Formula; Space group; Case; Functional; Remark; Smallest-magnitude principal value of the ⁷³Ge hyperfine tensor [MHz]; ⁷³Ge A-tensor principal component (second largest in magnitude) [MHz]; Largest-magnitude principal value of the ⁷³Ge hyperfine tensor [MHz]
zinc-blende SiGe; F-43m; interstitial Cu, an ordered alloy, charge 0, spin 1/2, about Td symmetry, nucleus: Ge with 4 Si at 2.40 to 2.41 Å, 4.86 Å from the atom with the most spin, mean of 4 alike; HSE06 hybrid DFT; "probably depends on the cell's size; the isotropic part lacks core polarization"; -32.7; -32.7; -35.2
diamond-cubic germanium; No. 227; single vacancy (Va_Ge), at the measured lattice, charge -2, spin 1, about C3v symmetry, nucleus: Ge with 4 Ge at 2.46 to 2.52 Å, 4.44 Å from the atom with the most spin, mean of 3 alike; HSE06 hybrid DFT; "the ground state is unsure; probably depends on the cell's size; sensitive to the k-mesh; the isotropic part lacks core polarization"; -2.93; -2.99; -4.54
α-quartz GeO2; P3121; vacancy of Ge, charge -1, spin 1/2, about C1 symmetry, nucleus: Ge with 4 O at 1.73 to 1.74 Å, 4.42 Å from the atom with the most spin; HSE06 hybrid DFT; "this charge is never the stable one; the isotropic part lacks core polarization"; 0.81; 0.84; 0.92